Relaxed structures from a DFT study of SiH3SiH2 adsorbed on Si-terminated NiSi2(111) precovered with 15.6 Si per nm²

They can include metastable forms and reference structures, such as a clean host or a free molecule. Learned potentials proposed many of the starting structures, and made any amorphous part.

A slab (H5Ni36Si92), relaxed in rev-vdW-DF2 with the first 54 atoms held:
133
Lattice="11.5344 0 0 -5.7672 9.9891 0 0 0 32.5" pbc="T T F"
Si 0 2.22 6
Si 3.845 2.22 6
Si 7.69 2.22 6
Si -1.922 5.55 6
Si 1.922 5.55 6
Si 5.767 5.55 6
Si -3.845 8.879 6
Si 0 8.879 6
Si 3.845 8.879 6
Ni 1.922 1.11 6.785
Ni 5.767 1.11 6.785
Ni 9.612 1.11 6.785
Ni 0 4.44 6.785
Ni 3.845 4.44 6.785
Ni 7.69 4.44 6.785
Ni -1.922 7.769 6.785
Ni 1.922 7.769 6.785
Ni 5.767 7.769 6.785
Si 0 0 7.57
Si 3.845 0 7.57
Si 7.69 0 7.57
Si -1.922 3.33 7.57
Si 1.922 3.33 7.57
Si 5.767 3.33 7.57
Si -3.845 6.659 7.57
Si 0 6.659 7.57
Si 3.845 6.659 7.57
Si 1.922 1.11 9.139
Si 5.767 1.11 9.139
Si 9.612 1.11 9.139
Si 0 4.44 9.139
Si 3.845 4.44 9.139
Si 7.69 4.44 9.139
Si -1.922 7.769 9.139
Si 1.922 7.769 9.139
Si 5.767 7.769 9.139
Ni 0 0 9.924
Ni 3.845 0 9.924
Ni 7.69 0 9.924
Ni -1.922 3.33 9.924
Ni 1.922 3.33 9.924
Ni 5.767 3.33 9.924
Ni -3.845 6.659 9.924
Ni 0 6.659 9.924
Ni 3.845 6.659 9.924
Si 0 2.22 10.709
Si 3.845 2.22 10.709
Si 7.69 2.22 10.709
Si -1.922 5.55 10.709
Si 1.922 5.55 10.709
Si 5.767 5.55 10.709
Si -3.845 8.879 10.709
Si 0 8.879 10.709
Si 3.845 8.879 10.709
Si -1.898 3.315 12.287
Si 1.948 3.315 12.286
Si 5.792 3.298 12.262
Si -3.813 6.641 12.281
Si 0.025 6.646 12.287
Si 3.86 6.639 12.279
Si -5.742 9.986 12.279
Si -1.882 9.983 12.262
Si 1.935 9.982 12.26
Ni 0.029 2.203 13.094
Ni 3.883 2.198 13.059
Ni 7.702 2.198 13.06
Ni -1.903 5.538 13.097
Ni 1.951 5.533 13.094
Ni 5.788 5.497 13.057
Ni -3.789 8.887 13.057
Ni 0.026 8.88 13.06
Ni 3.84 8.882 13.051
Si 5.79 7.756 13.654
Si 1.969 1.113 13.876
Si 5.794 1.094 13.898
Si 9.622 1.11 13.863
Si 0.025 4.425 13.896
Si 3.865 4.398 13.876
Si 7.719 4.4 13.869
Si -1.873 7.764 13.869
Si 1.927 7.761 13.863
Si 3.9 2.188 15.417
Si 7.715 2.186 15.416
Si 5.807 5.477 15.401
Si -3.762 8.882 15.401
Si 0.042 8.874 15.416
Si 3.849 8.877 15.395
Si 0.044 2.187 15.458
Si -1.89 5.531 15.459
Si 1.973 5.528 15.458
Ni 5.816 7.742 15.879
Ni 9.634 1.103 16.235
Ni 7.732 4.382 16.244
Ni -1.851 7.761 16.244
Ni 1.94 7.754 16.235
Ni 1.995 1.102 16.254
Ni 5.811 1.085 16.288
Ni 0.043 4.415 16.266
Ni 3.888 4.381 16.254
Si 3.985 6.688 16.761
Si 7.643 6.686 16.762
Si 5.812 9.853 16.761
Si -1.876 3.307 17.014
Si 1.96 3.308 17.024
Si 5.812 3.309 17.029
Si 0.043 6.631 17.014
Si -1.882 9.961 17.029
Si 1.973 9.96 17.014
Si 5.769 1.109 18.695
Si 2.022 1.152 18.706
Si 9.543 1.158 18.686
Si 3.858 4.333 18.706
Si 7.707 4.331 18.694
Si 0.011 4.434 18.688
Si -1.819 7.809 18.694
Si 1.846 7.806 18.686
Si 3.908 6.68 19.093
Si 7.67 6.672 19.098
Si 5.782 9.925 19.093
Si 3.897 0.007 19.708
Si 7.668 0.013 19.66
Si -1.901 3.321 19.702
Si 1.934 3.323 19.719
Si 5.787 3.282 19.708
Si 0.019 6.646 19.703
Si 5.789 7.757 20.041
Si 5.744 7.778 22.388
H 9.565 0.282 22.549
H 2.603 8.151 22.52
H 5.773 6.363 22.876
H -4.568 8.486 22.883
Si 3.787 8.873 23.077
H 3.685 8.91 24.567

A slab (H5Ni36Si92), relaxed in rev-vdW-DF2 with the first 54 atoms held:
133
Lattice="11.5344 0 0 -5.7672 9.9891 0 0 0 32.5" pbc="T T F"
Si 0 2.22 6
Si 3.845 2.22 6
Si 7.69 2.22 6
Si -1.922 5.55 6
Si 1.922 5.55 6
Si 5.767 5.55 6
Si -3.845 8.879 6
Si 0 8.879 6
Si 3.845 8.879 6
Ni 1.922 1.11 6.785
Ni 5.767 1.11 6.785
Ni 9.612 1.11 6.785
Ni 0 4.44 6.785
Ni 3.845 4.44 6.785
Ni 7.69 4.44 6.785
Ni -1.922 7.769 6.785
Ni 1.922 7.769 6.785
Ni 5.767 7.769 6.785
Si 0 0 7.57
Si 3.845 0 7.57
Si 7.69 0 7.57
Si -1.922 3.33 7.57
Si 1.922 3.33 7.57
Si 5.767 3.33 7.57
Si -3.845 6.659 7.57
Si 0 6.659 7.57
Si 3.845 6.659 7.57
Si 1.922 1.11 9.139
Si 5.767 1.11 9.139
Si 9.612 1.11 9.139
Si 0 4.44 9.139
Si 3.845 4.44 9.139
Si 7.69 4.44 9.139
Si -1.922 7.769 9.139
Si 1.922 7.769 9.139
Si 5.767 7.769 9.139
Ni 0 0 9.924
Ni 3.845 0 9.924
Ni 7.69 0 9.924
Ni -1.922 3.33 9.924
Ni 1.922 3.33 9.924
Ni 5.767 3.33 9.924
Ni -3.845 6.659 9.924
Ni 0 6.659 9.924
Ni 3.845 6.659 9.924
Si 0 2.22 10.709
Si 3.845 2.22 10.709
Si 7.69 2.22 10.709
Si -1.922 5.55 10.709
Si 1.922 5.55 10.709
Si 5.767 5.55 10.709
Si -3.845 8.879 10.709
Si 0 8.879 10.709
Si 3.845 8.879 10.709
Si -1.908 3.309 12.279
Si 1.954 3.311 12.281
Si 5.792 3.315 12.285
Si -3.833 6.652 12.26
Si 0.025 6.656 12.279
Si 3.885 6.653 12.262
Si -5.742 9.958 12.262
Si -1.898 9.974 12.287
Si 1.948 9.974 12.287
Ni -1.928 5.552 13.05
Ni 0.021 2.168 13.058
Ni 3.865 2.209 13.097
Ni 7.718 2.204 13.094
Ni 5.792 5.548 13.058
Ni 1.979 5.556 13.057
Ni -3.833 8.857 13.06
Ni 0.028 8.861 13.095
Ni 3.884 8.857 13.061
Si 0.023 4.427 13.654
Si 1.953 1.07 13.868
Si 5.792 1.095 13.896
Si 9.632 1.069 13.875
Si 3.894 4.433 13.869
Si 7.694 4.431 13.864
Si -1.914 7.769 13.863
Si 1.969 7.772 13.875
Si 5.796 7.751 13.898
Si 0.039 2.147 15.403
Si -1.92 5.547 15.393
Si 5.809 5.54 15.414
Si 2.005 5.551 15.401
Si -3.82 8.846 15.416
Si 3.904 8.845 15.42
Si 3.878 2.2 15.459
Si 7.74 2.198 15.458
Si 0.043 8.844 15.459
Ni 0.047 4.412 15.879
Ni 1.967 1.054 16.243
Ni 3.915 4.429 16.244
Ni 7.706 4.424 16.238
Ni -1.904 7.762 16.236
Ni 5.811 1.083 16.267
Ni 9.655 1.051 16.253
Ni 5.815 7.736 16.287
Ni 1.997 7.76 16.253
Si -1.782 3.358 16.762
Si 1.874 3.357 16.766
Si 0.044 6.525 16.758
Si 5.81 3.299 17.016
Si -3.792 6.627 17.021
Si 3.886 6.628 17.028
Si -5.721 9.964 17.021
Si -1.876 9.966 17.014
Si 1.961 9.966 17.022
Si 1.941 1.008 18.69
Si 9.621 1.005 18.703
Si 5.777 1.103 18.688
Si 3.942 4.477 18.695
Si 7.612 4.479 18.691
Si 5.779 7.746 18.694
Si -2.001 7.819 18.69
Si 2.026 7.814 18.706
Si 1.891 3.348 19.103
Si -1.861 3.351 19.094
Si 0.013 6.607 19.088
Si 5.783 3.315 19.701
Si 3.896 6.664 19.709
Si 7.675 6.665 19.695
Si 5.787 9.929 19.672
Si -1.904 9.983 19.702
Si 1.933 9.984 19.721
Si 0.012 4.445 20.041
Si 0.026 4.393 22.388
H 1.3 1.497 22.505
H 10.401 1.451 22.55
H -1.202 5.086 22.889
H 1.233 5.135 22.871
Si 0.08 2.149 23.073
H 0.109 2.038 24.562

A slab (H5Ni36Si92), relaxed in rev-vdW-DF2 with the first 54 atoms held:
133
Lattice="11.5344 0 0 -5.7672 9.9891 0 0 0 32.5" pbc="T T F"
Si 0 2.22 6
Si 3.845 2.22 6
Si 7.69 2.22 6
Si -1.922 5.55 6
Si 1.922 5.55 6
Si 5.767 5.55 6
Si -3.845 8.879 6
Si 0 8.879 6
Si 3.845 8.879 6
Ni 1.922 1.11 6.785
Ni 5.767 1.11 6.785
Ni 9.612 1.11 6.785
Ni 0 4.44 6.785
Ni 3.845 4.44 6.785
Ni 7.69 4.44 6.785
Ni -1.922 7.769 6.785
Ni 1.922 7.769 6.785
Ni 5.767 7.769 6.785
Si 0 0 7.57
Si 3.845 0 7.57
Si 7.69 0 7.57
Si -1.922 3.33 7.57
Si 1.922 3.33 7.57
Si 5.767 3.33 7.57
Si -3.845 6.659 7.57
Si 0 6.659 7.57
Si 3.845 6.659 7.57
Si 1.922 1.11 9.139
Si 5.767 1.11 9.139
Si 9.612 1.11 9.139
Si 0 4.44 9.139
Si 3.845 4.44 9.139
Si 7.69 4.44 9.139
Si -1.922 7.769 9.139
Si 1.922 7.769 9.139
Si 5.767 7.769 9.139
Ni 0 0 9.924
Ni 3.845 0 9.924
Ni 7.69 0 9.924
Ni -1.922 3.33 9.924
Ni 1.922 3.33 9.924
Ni 5.767 3.33 9.924
Ni -3.845 6.659 9.924
Ni 0 6.659 9.924
Ni 3.845 6.659 9.924
Si 0 2.22 10.709
Si 3.845 2.22 10.709
Si 7.69 2.22 10.709
Si -1.922 5.55 10.709
Si 1.922 5.55 10.709
Si 5.767 5.55 10.709
Si -3.845 8.879 10.709
Si 0 8.879 10.709
Si 3.845 8.879 10.709
Si -1.89 3.311 12.281
Si 1.947 3.316 12.287
Si 5.782 3.31 12.279
Si -3.82 6.657 12.278
Si 0.04 6.653 12.261
Si 3.857 6.653 12.26
Si -5.743 9.975 12.287
Si -1.896 9.974 12.287
Si 1.948 9.957 12.262
Ni 5.763 5.553 13.049
Ni 0.02 2.209 13.098
Ni 3.874 2.204 13.095
Ni 7.711 2.168 13.056
Ni -1.866 5.557 13.056
Ni 1.946 5.55 13.06
Ni -3.816 8.861 13.095
Ni 0.039 8.855 13.061
Ni 3.857 8.857 13.06
Si 7.713 4.427 13.65
Si 1.947 1.095 13.895
Si 5.788 1.067 13.873
Si 9.643 1.07 13.87
Si 0.05 4.434 13.871
Si 3.848 4.433 13.861
Si -1.875 7.772 13.877
Si 1.951 7.753 13.902
Si 5.776 7.77 13.864
Si 7.732 2.146 15.4
Si 1.963 5.544 15.416
Si 5.771 5.55 15.392
Si -1.838 5.552 15.402
Si 0.059 8.844 15.42
Si 3.87 8.846 15.418
Si 0.033 2.201 15.461
Si 3.894 2.198 15.457
Si -3.801 8.845 15.46
Ni 7.739 4.413 15.874
Ni 5.812 1.048 16.25
Ni 9.656 1.054 16.245
Ni 0.07 4.43 16.247
Ni 3.86 4.427 16.232
Ni 5.787 7.762 16.238
Ni 1.967 1.084 16.264
Ni 1.97 7.741 16.296
Ni -1.848 7.76 16.255
Si 5.906 3.357 16.738
Si 9.563 3.358 16.769
Si 7.735 6.523 16.76
Si 1.966 3.301 17.015
Si 0.042 6.63 17.033
Si 3.898 6.628 17.024
Si -5.72 9.966 17.014
Si -1.883 9.967 17.023
Si 1.968 9.968 17.031
Si 5.779 1.004 18.701
Si 9.628 1.006 18.695
Si 1.932 1.103 18.685
Si 0.099 4.48 18.698
Si 3.768 4.479 18.686
Si -1.82 7.811 18.708
Si 1.935 7.759 18.706
Si 5.693 7.816 18.691
Si 9.584 3.346 19.107
Si 5.837 3.356 19.059
Si 7.704 6.599 19.092
Si 1.94 3.315 19.698
Si 0.052 6.667 19.713
Si 3.831 6.665 19.692
Si 1.941 9.94 19.703
Si -5.748 9.982 19.701
Si -1.912 9.984 19.715
Si 7.702 4.435 20.044
H 5.752 1.728 22.222
H 4.423 3.761 22.183
Si 7.52 4.344 22.393
Si 5.588 3.084 22.834
H 7.401 5.734 22.935
H 8.743 3.704 22.971
H 5.321 2.938 24.296

A slab (Ni36Si90), relaxed in rev-vdW-DF2 with the first 54 atoms held:
126
Lattice="11.5344 0 0 -5.7672 9.9891 0 0 0 32.5" pbc="T T F"
Si 0 2.22 6
Si 3.845 2.22 6
Si 7.69 2.22 6
Si -1.922 5.55 6
Si 1.922 5.55 6
Si 5.767 5.55 6
Si -3.845 8.879 6
Si 0 8.879 6
Si 3.845 8.879 6
Ni 1.922 1.11 6.785
Ni 5.767 1.11 6.785
Ni 9.612 1.11 6.785
Ni 0 4.44 6.785
Ni 3.845 4.44 6.785
Ni 7.69 4.44 6.785
Ni -1.922 7.769 6.785
Ni 1.922 7.769 6.785
Ni 5.767 7.769 6.785
Si 0 0 7.57
Si 3.845 0 7.57
Si 7.69 0 7.57
Si -1.922 3.33 7.57
Si 1.922 3.33 7.57
Si 5.767 3.33 7.57
Si -3.845 6.659 7.57
Si 0 6.659 7.57
Si 3.845 6.659 7.57
Si 1.922 1.11 9.139
Si 5.767 1.11 9.139
Si 9.612 1.11 9.139
Si 0 4.44 9.139
Si 3.845 4.44 9.139
Si 7.69 4.44 9.139
Si -1.922 7.769 9.139
Si 1.922 7.769 9.139
Si 5.767 7.769 9.139
Ni 0 0 9.924
Ni 3.845 0 9.924
Ni 7.69 0 9.924
Ni -1.922 3.33 9.924
Ni 1.922 3.33 9.924
Ni 5.767 3.33 9.924
Ni -3.845 6.659 9.924
Ni 0 6.659 9.924
Ni 3.845 6.659 9.924
Si 0 2.22 10.709
Si 3.845 2.22 10.709
Si 7.69 2.22 10.709
Si -1.922 5.55 10.709
Si 1.922 5.55 10.709
Si 5.767 5.55 10.709
Si -3.845 8.879 10.709
Si 0 8.879 10.709
Si 3.845 8.879 10.709
Si -1.909 3.309 12.275
Si 1.957 3.31 12.277
Si 5.793 3.314 12.289
Si -3.834 6.653 12.263
Si 0.025 6.658 12.275
Si 3.888 6.654 12.264
Si -5.741 9.954 12.264
Si -1.896 9.974 12.289
Si 1.95 9.973 12.289
Ni 0.022 2.166 13.046
Ni -1.928 5.553 13.042
Ni 1.981 5.557 13.046
Ni 3.867 2.207 13.095
Ni 7.719 2.202 13.094
Ni 5.793 5.545 13.066
Ni -3.827 8.859 13.066
Ni 0.03 8.862 13.094
Ni 3.883 8.857 13.066
Si 0.024 4.426 13.643
Si 1.952 1.073 13.869
Si 5.794 1.094 13.894
Si 9.636 1.071 13.876
Si 3.891 4.433 13.869
Si 7.701 4.43 13.865
Si -1.909 7.765 13.865
Si 1.968 7.768 13.876
Si 5.798 7.752 13.899
Si 0.043 2.146 15.389
Si -1.913 5.544 15.382
Si 2.008 5.549 15.389
Si 5.814 5.535 15.429
Si -3.809 8.846 15.429
Si 3.904 8.845 15.431
Si 3.882 2.198 15.46
Si 7.745 2.195 15.459
Si 0.049 8.843 15.459
Ni 0.051 4.41 15.859
Ni 1.968 1.063 16.244
Ni 3.908 4.424 16.243
Ni 7.724 4.418 16.237
Ni -1.887 7.75 16.237
Ni 5.814 1.083 16.253
Ni 9.66 1.059 16.253
Ni 5.821 7.739 16.285
Ni 1.99 7.753 16.253
Si -1.766 3.362 16.772
Si 1.868 3.361 16.771
Si 0.05 6.508 16.772
Si 5.815 3.304 17.006
Si -3.78 6.622 17.026
Si 3.885 6.625 17.033
Si -5.717 9.972 17.033
Si -1.877 9.961 17.006
Si 1.969 9.963 17.018
Si 1.948 1.065 18.693
Si 5.799 1.092 18.679
Si 9.65 1.058 18.703
Si 3.897 4.441 18.693
Si 7.696 4.44 18.689
Si 5.803 7.749 18.689
Si -1.919 7.765 18.689
Si 1.987 7.763 18.703
Si -1.704 3.415 19.115
Si 1.765 3.421 19.114
Si 0.036 6.428 19.115
Si 5.801 3.319 19.634
Si -3.827 6.649 19.649
Si -1.895 9.966 19.634
Si 3.907 6.651 19.661
Si -5.728 9.941 19.661
Si 1.962 9.966 19.66
Si 0.029 4.424 20.452
